Simulation summary

r2SCAN+D3(BJ) gives hafnium oxide (100) (Pbcn) (9.8 Å film) an E_vac − E_CBM of 3.09 eV. Measurements on HfO2 (phase not stated) find an electron affinity of 2.7 eV.

WC predicts that BRbS3 (001) (P2_1/c) (11.2 Å film) has an E_vac − E_CBM of 2.47 eV.

WC predicts that H2HfTe (11-20) (R3m) (10.6 Å film) has an E_vac − E_CBM of 3.80 eV.

DFT (PBEsol) predicts that the (11-20) surface of Cd2HgSSe2 (P3m1) (10.6 Å film) has an E_vac − E_CBM of 4.63 eV.

r2SCAN+D3(BJ)-ATM gives a sheet of Ca2CdI6 (C2/m) (2 layers) an E_vac − E_CBM of 3.69 eV.

hybrid DFT (HSE06) gives InO3Rh perovskite (001) (10.5 Å film) an E_vac − E_CBM of 3.87 eV.

hybrid DFT (HSE06) gives AlBiTe3 (010) (P2_1/m) (16.6 Å film) an E_vac − E_CBM of 4.07 eV.

r2SCAN+rVV10 gives Bi2Li4Sr (11-20) (R-3m) (7.2 Å film) an E_vac − E_CBM of 3.40 eV.

DFT (PBEsol) gives BiO4Y (010) (C2/c) (5.5 Å film) an E_vac − E_CBM of 5.71 eV.

rVV10 gives a free-standing 2D crystal of Hf3S2Se3Te (Cm) (1 layer) an E_vac − E_CBM of 4.96 eV.

r2SCAN+D3(BJ)-ATM gives the (11-20) surface of CaHfO3 (R-3) (5.5 Å film) an E_vac − E_CBM of 1.92 eV.

DFT-LDA gives AlAs3In2 (010) (Imm2) (12.6 Å film) an E_vac − E_CBM of 4.38 eV.

DFT-LDA gives Cd2Se3Zn (010) (Imm2) (18.9 Å film) an E_vac − E_CBM of 4.91 eV.

DFT (r2SCAN) predicts that the (010) surface of CsHIF7 (P-1) (15.5 Å film) has an E_vac − E_CBM of 3.18 eV.

DFT-LDA gives sodium monophosphide (001) (P2_12_12_1) (15.1 Å film) an E_vac − E_CBM of 1.76 eV.

r2SCAN+D3(BJ) predicts that BaSe4TiZn (100) (P4/nbm) (8.1 Å film) has an E_vac − E_CBM of 4.03 eV.

DFT (r2SCAN) predicts that Al2As5GaIn2 (010) (Imm2) (6.2 Å film) has an E_vac − E_CBM of 4.76 eV.

DFT (PBEsol) predicts that magnesium boron nitride (110) (P4/mmm) (10.9 Å film) has an E_vac − E_CBM of 3.32 eV.

DFT (PBEsol) gives the (11-20) surface of BaCo2F6 (P-31m) (5.3 Å film) an E_vac − E_CBM of 4.57 eV.

HSE03 predicts that CrNaSe2 (11-20) (R3m) (7.4 Å film) has an E_vac − E_CBM of 4.09 eV.

HISS predicts that AlGaIn2Te4 (100) (C2) (17.6 Å film) has an E_vac − E_CBM of 3.99 eV.

DFT (r2SCAN) predicts that MgNa2Se4Sn (100) (I-4) (10.3 Å film) has an E_vac − E_CBM of 4.10 eV.

hybrid DFT (HSE06) predicts that GaNO2Zn2 (100) (Cmc2_1) (4.8 Å film) has an E_vac − E_CBM of 3.09 eV.

DFT-LDA gives silver metaborate (110) (I-42d) (4.9 Å film) an E_vac − E_CBM of 4.39 eV.